First-principles data

Compound & Space group & Case & Functional & Result \\
\hline
YCuBi2 (100) & P4/nmm, No. 129 & 9.0 Å thick film & DFT (LDA) & average DOS within approximately ±0.2 eV of the Fermi level 0.467 states/eV per atom \\
Ir3PtAl4 (110) & P4/mmm, No. 123 & 8.2 Å thick film & DFT (r2SCAN) & vacuum work function 5.09 eV \\
Mg2HfGa5 (100) & I4/mmm, No. 139 & 4.0 Å thick film & HISS & calculated bandgap energy 0.00 eV \\
Sr2Zn3Al4Si & P-4m2, No. 115 & neutral native Zn interstitial, supercell size: 30 atoms & HISS & average DOS within approximately ±0.4 eV of the Fermi level 0.240 states/eV per atom \\
Ca2Sn2Se3S & I4/mmm, No. 139 & - & DFT (r2SCAN) & calculated bandgap energy 0.00 eV \\
post-titanite CaGe2O5 & - & Na substitutional on Ca, 1-in-4 replacement & DFT (r2SCAN) & lattice parameter along the a axis 7.353 Å; unit-cell edge length b 8.264 Å; unit cell dimension c 5.721 Å; ⟨dNN⟩ (dopant site, 8-fold coordination) 2.473 Å; ΔV_atom/V_atom 0.149 % \\
Ag5AuIn4Sb4 & P-1, No. 2 & - & SevenNet-l3i5 (machine-learned potential) & G_VRH 8.80 GPa; Young's modulus E in the Hill approximation 24.91 GPa; highest zone-center phonon frequency of the computed cell 147.9 cm-1; Poisson's ratio (Voigt–Reuss–Hill average) 0.415; longitudinal wave speed cL in a polycrystal 2.751 km s⁻¹; polycrystalline transverse sound velocity 1.048 km s⁻¹ \\
TiCoSi & P31m & Re substituting for Si (next to 6 Co and 3 Ti), 1 in 9 & r2SCAN+rVV10+SOC & average DOS within approximately ±0.4 eV of the Fermi level 0.731 states/eV per atom \\
YAu2GaAl & P4/nmm, No. 129 & neutral vacant Al site, supercell size: 30 atoms & DFT (LDA) & average DOS within approximately ±0.4 eV of the Fermi level 0.513 states/eV per atom \\
ZrNbAlC (11-20) & P-3m1, No. 164 & 8.0 Å thick film & r2SCAN+rVV10+SOC & average DOS within approximately ±0.2 eV of the Fermi level 0.602 states/eV per atom \\
IrCo2Al & - & (110) slab, thickness ≈ 7 Å, Ag substituted for the outermost Al & SOGGA & vacuum work function 4.95 eV \\
Ag3Al5 & P1 & neutral Al vacancy (site 5 of 5), 32-atom cell, Ag-rich & DFT (r2SCAN) & E_f 0.99 eV \\
indium(I) sulfide (10-10) & P31m, No. 157 & 17.1 Å thick film & DFT (PBEsol) & surface energy σ 0.34 J/m2 \\
In5N2PAs2 & Imm2 & - & mBEEF & calculated bandgap energy 0.00 eV \\
CdZn2SSe2 & C222, No. 21 & - & Stillinger-Weber (force field) & atomic volume 22.2 A^3/atom \\
Ca3Zn2Si4 & C2/m & - & DFT (PBEsol) & calculated bandgap energy 0.00 eV \\